DFT results

## rhombohedral As1 Cd1 P1 Sn1 in R3m, #160
PET-OMAD-S (machine-learned potential) results
isotropic shear modulus μ (Hill approximation): 20.28 GPa
isotropic Young's modulus in the Voigt–Reuss–Hill (VRH) scheme: 53.91 GPa
elastic stiffness constant C11: 94.20 GPa
elastic stiffness constant C12: 46.45 GPa
elastic stiffness constant C13: 27.76 GPa
elastic stiffness constant C33: 85.51 GPa

## Sc2TiN3 in Immm
r2SCAN meta-GGA results
formation energy: -2.1 eV per atom